Compound; Space group; Case; Functional; Remark; Result
beta-silicon nitride; -; Zn interstitial (Zn(i)); r²SCAN with HSE06 band edges; "a lower state may be missing; such peaks were too low in GaN"; photoluminescence peak energy for radiative recombination of a valence-band hole with the defect in charge state 0 2.17 eV
low-density amorphous structure of InGaZnO4 at 5.53 grams per cubic centimetre; -; "O atom (bonded to 1 Ga and 2 Zn; 2.91 Å from the defect) at an O vacancy holding two H (charge 0; as two H on metals; the missing O was bonded to 2 In and 1 Zn; nearest metals In at 2.0 Å, Zn at 2.1 Å, In at 2.1 Å, Zn at 3.6 Å and Zn at 3.6 Å)"; HSE06 on r²SCAN geometries; "such values missed their lab check; a learned potential made the glass"; NQCC C_Q for ¹⁷O 5.27 MHz
gaseous TaCl3(OiPr)⁻; -; singlet, anion of: trichloro(isopropoxo)tantalum; ωB97X-D3(BJ); -; zero point energy (ZPE) 2.770 eV
otherwise clean silicon (001) surface with 2×1 periodicity and a single carbon atom immediately below the reaction site; -; "reaction SiH2Cl* → SiH2* + Cl* (decomposition of an adsorbed fragment; the group's Cl moves to a surface Si atom that is two bonds from its site, and its Si atom bonds to a surface Si atom that is two bonds from its site) at the two atoms of one dimer (Si-SiH2Cl and Si-Cl), 2.36 nm² simulation cell"; rev-vdW-DF2//r²SCAN+rVV10; "not checked against measurements; a state with two lone dangling bonds may have a lower, spin-polarized form; other bonds change too"; reaction energy ΔE 0.29 eV
amorphous In-Ga-Zn oxide (In:Ga:Zn = 10:1:1); -; "O atom (bonded to 4 In; 3.29 Å from the defect) at an O vacancy (charge 0; the missing O was bonded to 3 In; nearest metals In at 1.5 Å, In at 1.9 Å, In at 2.6 Å, In at 3.0 Å and In at 3.5 Å)"; r²SCAN; "such values missed their lab check; a learned potential made the glass"; "NQCC C_Q for ¹⁷O -1.85 MHz; η_Q 0.79"
OH-terminated amorphous Al2O3 (7.2 OH nm⁻²); -; "reaction [C6H6N]* + MoO2Cl2 → Cl* + [C6H6N]MoO2Cl at a full inhibitor layer of aniline (bound by aniline + OH* → C6H6N* + H2O; 4.5 per nm²), 1.11 nm² supercell, gas pressure 10 Pa"; transition-state theory on rev-vdW-DF2//r²SCAN+rVV10; "not checked against measurements; from a constrained structure, not a true saddle; one patch of a glass that a learned potential made; the constraint may raise the top; the slab has a lower form; with estimated vibrations"; "k_B T² d ln k/dT for the reaction from the adsorbed state at 400 °C 1.53 eV; log10 of the rate constant from the adsorbed state in s⁻¹ at 400 °C 0.9; decadic logarithm of the reaction probability per incident molecule at 400 °C -14.7"
amorphous 3:1:2 indium-gallium-zinc oxide; -; "O atom (neighbours Ga at 1.86 Å (which has 4 O), Zn at 2.00 Å (4 O), In at 2.23 Å (5 O); H at 2.20 Å; 2.2 Å from the defect) at interstitial H (charge 0; as H on metal; nearest metals Zn at 1.7 Å, Zn at 1.9 Å, In at 2.7 Å, Ga at 3.1 Å and In at 3.3 Å)"; r²SCAN; "a learned potential made the glass; the structure isn't a minimum in HSE06; this form is never the stable one in HSE06"; "isotropic component of the ¹⁷O hyperfine tensor -74.0 MHz; ¹⁷O hyperfine coupling A_xx (smallest-magnitude principal value) -41.0 MHz; ¹⁷O hyperfine tensor eigenvalue of second-largest magnitude -42.0 MHz; ¹⁷O HFC tensor principal value of greatest magnitude -139 MHz"
Si(100)-(2×1), with one Cl on each dimer atom versus amorphous SiO2 with 4.1 OH per nm²; -; initial uptake of PH3 with no inhibitor, precursor at 10 Pa; transition-state theory on rev-vdW-DF2//r²SCAN+rVV10 (no better than guessing on published processes); "this method missed its lab check on sticking probabilities; first steps on ideal surfaces, not a film's selectivity; one patch of a glass that a learned potential made; the limits are for a further step that takes 1 s or no time; the slab has a lower form; this approach missed its lab check on selectivity"; "lower limit of log₁₀[r_uptake(Cl-terminated Si)/r_uptake(SiO2)] at 400 °C 7.7; lower limit of log₁₀[r_uptake(Cl-terminated Si)/r_uptake(SiO2)] at 500 °C 6.7; lower limit of log₁₀[r_uptake(Cl-terminated Si)/r_uptake(SiO2)] at 600 °C 5.8; upper limit of log10 selectivity (ratio of uptake rates) for Cl-terminated Si over SiO2 at 400 °C 11.9; upper limit of log10 selectivity (ratio of uptake rates) for Cl-terminated Si over SiO2 at 500 °C 10.4; upper limit of log10 selectivity (ratio of uptake rates) for Cl-terminated Si over SiO2 at 600 °C 9.3"
amorphous 1:1:4 indium-gallium-zinc oxide; -; Zn atom (bonded to 4 O at 1.93 to 2.04 Å), quenched sample no. 1, free of defects; HSE06 on r²SCAN geometries; "such values missed their lab check; a learned potential made the glass"; ⁶⁷Zn NQCC (C_Q) 15.7 MHz
adlayer of MoCp on Mo/Si-terminated tetragonal MoSi2(110); -; periodic surface cell of 1.61 square nanometres; RPBE//rev-vdW-DF2; "not checked against measurements; lies above a mixture of thinner and denser layers in rev-vdW-DF2"; "average formation energy per adsorbed species at 1.2 per square nanometre, referred to solid molybdenum and the gases CH4 and H2 6.19 eV; average formation energy per adsorbed species at 3.1 per square nanometre, referred to solid molybdenum and the gases CH4 and H2 6.53 eV"
BaTiO3 with the perovskite structure; -; (110) film at +2% biaxial strain, space group Cm, pseudocubic axes a ≤ b, single domain at 0 K and fixed strain; LDA; "the same calculation in r2SCAN+rVV10 missed its lab check; the cell is polar, so this may be a frozen ferroelectric's response"; "⟨ε_s⟩ 52.2; out-of-plane ε(0) 63.8; static dielectric constant ε_0 in the a direction 59.8; ε_b(0) 59.7; c-axis static κ 37.0"
bulk MgCl2; R-3m; etch reaction MgCl2(s) + NH3(g) → MgCl(NH2)(g) + HCl(g); rev-vdW-DF2//r²SCAN+rVV10; only r2SCAN+rVV10 has a lab check's verdict; overall ΔE per removed atom 3.83 eV
OH-terminated amorphous SiO2 (4.1 OH nm⁻²); -; "bis(ethylbenzene)molybdenum adsorbed on a full inhibitor layer of bis(dimethylamino)dimethylsilane (bound by SiMe2(NMe2)2 + H* → SiC4H12N* + C2H7N; 2.1 per nm²), less one molecule per cell,, 1.45 nm² periodic slab model"; transition-state theory on rev-vdW-DF2//r²SCAN+rVV10; "not checked against measurements; one patch of a glass that a learned potential made; the reference layer relaxed to a lower form; the slab has a lower form; with estimated vibrations"; "Arrhenius parameter E_a of molecular desorption at 250 °C 0.74 eV; log10[k_des,mol (s⁻¹)] at 150 °C 9.6; log10[k_des,mol (s⁻¹)] at 250 °C 11.3; log10[k_des,mol (s⁻¹)] at 350 °C 12.5"
adsorbed Rh(c-CCHCHCHCH)(CH2CHCHCH2) on Rh(211); -; -; r²SCAN+rVV10//rev-vdW-DF2; "the same calculation in rev-vdW-DF2 missed its lab check; the slab's lower magnetic state isn't used"; formation energy E_f with respect to solid rhodium and gaseous CH4 and H2 7.35 eV
gas-phase dissociative ionization e⁻ + 1,3,5-C6H3F3 → C6H3F2⁺ (SMILES Fc1c[c]cc(F)c1) + F + 2 e⁻; -; parent molecule: 1,3,5-trifluorobenzene; r²SCAN-D4//ωB97X-D3(BJ); -; thermochemical threshold E_th(0 K) 14.23 eV
scandium trialuminide; Pm-3m; free-standing (100) slab, 1.02 nm thick,, 5 atomic layers, Al-terminated on both sides, ordered N adlayer of 6 atoms/nm² on the top surface, T = 300 K, transport along [010]; PBEsol on rescaled r²SCAN geometries; not checked against measurements; "width-normalised Sharvin conductance G_Sh/W 5.88 G₀/nm; ballistic conductance normalised to cross-sectional area 0.448 ×10¹⁵ S/m²; (G_bal/A)/(G_bal/A)_bulk 0.766; conductivity relative to bulk at the same constant relaxation time 0.574; G_bal/G_bal,clean along the same crystal direction 0.852"
thermal ALD of TiAl on Al-terminated γ-TiAl(110) from TiI4, then Al(CH3)3; -; doses: 10 Pa for 2 s then 100 Pa for 10 s, with 5 s purges; a mean-field microkinetic model on r²SCAN+rVV10//rev-vdW-DF2 (worse than guessing on published processes); "this model missed its lab check; saturation is unsure, as dense layers rebuild the surface; the slab's lower magnetic state isn't used; no growth of TiAl, with solid C favoured; that may be false, as this functional puts deposition too far uphill; the co-reactant alone keeps depositing its own metal"; "net GPC (Al, 400 °C) 0.71 atoms/nm²; net GPC (Ti, 400 °C) 0.00 atoms/nm²"
L1₁-ordered CuPt; -; -; PBEsol + Boltzmann transport with electron-phonon scattering; "the same calculation in r2SCAN missed its lab check on Hall coefficients for a constant mean free path; so anisotropic that a polycrystal's value can lie far from the mean"; "normal Hall coefficient at 295 K (low field along a, negative for n-type conduction) 0.261 ×10⁻¹⁰ m³/C; ordinary Hall coefficient R_0 in the low-field limit (T = 295 K, H ∥ c, negative for electrons) 1.73 ×10⁻¹⁰ m³/C; ordinary R_H at 295 K (low-field limit, directional average, negative if electron-like) 0.752 ×10⁻¹⁰ m³/C; lattice-scattering-limited Hall mobility at 295 K based on averages over directions 24 cm²/Vs"
unsupported 4-cation-layer slab model of the (01-12) surface of α-Ga2O3 (corundum, R-3c); -; pristine surface, indexed using lattice parameters 5.0, 5.0 and 13.4 Å; r²SCAN+rVV10; not checked against measurements; "surface energy (mean of both faces) 1.74 J/m^2; energy relative to the bulk β (C2/m) phase 720.1 meV per cation; energy of the crystal that it was cut from relative to the bulk β (C2/m) phase -1.3 meV per cation; vacuum-level difference ΔE_vac between the two sides (absolute value) 0.00 eV"
reaction Ru(hfac)(CO)2* → Ru(hfac)(CO)* + CO* on Ru(0001); -; hfac: hexafluoroacetylacetonate; harmonic transition-state theory on rev-vdW-DF2; this method missed its lab check on barriers; "base-10 logarithm of the forward reaction rate constant in s⁻¹ at 200 °C 7.9; base-10 logarithm of the forward reaction rate constant in s⁻¹ at 300 °C 8.8; base-10 logarithm of the forward reaction rate constant in s⁻¹ at 400 °C 9.5; log10 of the reverse rate constant in s⁻¹ at 300 °C, per site at unit coverages 8.2"
gas-phase dissociative ionization e⁻ + TaCl4(dmae) → TaCl3(dmae) + Cl⁺ + 2 e⁻; -; dmae: 2-dimethylaminoethoxo; ωB97M-V//ωB97X-D3(BJ); not checked against measurements; thermochemical threshold E_th(0 K) 16.80 eV
wurtzite GaN; P63mc; interstitial W, in its lowest form at each charge; HSE06; not checked against measurements; "lowest principal value of the force dipole tensor at defect charge q = +2, Fermi level at the top of the valence band (positive when it dilates the crystal) 21.1 eV; middle eigenvalue of the elastic dipole tensor, charge state +2, E_F at the valence band maximum (positive for lattice expansion) 26.1 eV; maximum principal elastic dipole, charge +2, E_F − E_VBM = 0 (positive for expansion) 38.3 eV"
a single Mo adatom on Si(110), with one H on each top Si atom; -; including any reaction with the surface; HSE06+D3(BJ)//r²SCAN+rVV10; "the same calculation in r2SCAN+rVV10 missed its lab check; it reacts with the surface, and a lower structure may well be missing"; atomic binding energy to the surface, referenced to the atom in vacuum (positive if bound) 2.97 eV
gas-phase abstraction pathway from WCl6 + H to WCl5 + HCl; -; -; PBE0-D3(BJ)//ωB97X-D3(BJ); "the same calculation in ωB97M-V missed its lab check on transition metals' reaction enthalpies; strong spin-orbit coupling is left out"; 298 K reaction enthalpy -203.6 kJ mol⁻¹
amorphous In-Ga-Zn oxide (In:Ga:Zn = 2:2:1); -; "O atom (bonded to 3 Ga; 3.49 Å from the defect) at interstitial H (charge -1; as H on metal; nearest metals In at 1.8 Å, In at 2.0 Å, Ga at 2.8 Å, In at 3.1 Å and Zn at 3.2 Å)"; r²SCAN; "such values missed their lab check; a learned potential made the glass; usually not the lowest form at this charge"; "NQCC C_Q for ¹⁷O 5.96 MHz; η_Q 0.67"
bare TiN(100); -; "reaction MoO2Cl2 → MoO2Cl* + Cl* at a full inhibitor layer of 1,2,4-triazole (bound by triazole → C2H2N3* + ½ H2; 5.6 per nm²), 1.78 nm² cell"; optB88-vdW//r²SCAN+rVV10; not checked against measurements; "ΔE‡ relative to the separated reactants 0.92 eV; activation energy E_a referenced to the adsorbed state 1.91 eV; inhibitor-induced shift in transition-state energy (inhibited minus uninhibited surface, each at its best site) 4.40 eV; adsorbed-product state energy with respect to the isolated reactants -0.42 eV"
tantalum nitride; P-6m2; isostructural with WC, tensile axis [2-1-10], superposed isotropic pressure held at 8 GPa, remaining stresses relaxed, stress and strain with respect to the hydrostatically compressed crystal; r²SCAN; -; "true stress at 15% tensile strain 61.9 GPa; true stress at 17.5% tensile strain 66.5 GPa; true stress at 20% tensile strain 69.7 GPa; true stress at 22.5% tensile strain 70.9 GPa; true stress at 25% tensile strain 70.8 GPa; true stress at 26.2% tensile strain 70.5 GPa"
gas-phase reaction GeH3(SMe) → GeH2 + MeSH; -; -; ωB97M(2)//PBE0-D3(BJ); not checked against measurements; one-step enthalpic barrier at 298 K 206.3 kJ mol⁻¹
cation-codoped polar orthorhombic HfO2 containing Gd (12.5% of cation sites) and Nb (12.5% of cation sites); -; stress-free, Hf24Gd4Nb4O64 SQS supercell, one configuration; r²SCAN; not checked against measurements; "B_VRH 183 GPa; arithmetic mean of the Voigt and Reuss shear moduli 101 GPa"
Sn2Ir; Fm-3m; r2SCAN-relaxed structure; PBEsol; -; ρ₀λ product (constant mean free path approximation) 11.6 ×10⁻¹⁶ Ω m²
amorphous Si44N62H26 (a model of SiN:H at 20 at.% H concentration); -; reaction Si-H + HBr → Si-Br + H2 of one molecule with one Si-H bond, at one 1.48 Å Si–H bond selected for a low product energy, attacked Si coordinated by 1 H and 3 N, leaving H by 1 Si; r²SCAN on r²SCAN+rVV10 geometries; "not checked against measurements; the glass is a bond-switching model"; relative energy ΔE of the reactant complex (free gas + empty glass = 0) -0.39 eV
zinc-blende gallium arsenide; -; Zn interstitial (Zn(i)), +2 charge state, 1 × 10²⁰ defects per cm³, excluding phonon scattering by free carriers; HSE06 (partly with r²SCAN force constants) + T-matrix and Boltzmann transport; "the same calculation in r2SCAN missed its lab check on dopants that give free carriers; the defect's scattering is probably a little low"; phonon thermal conductivity at 300 K including only the defect's force-constant perturbation and not its mass 30.7 W/(m K)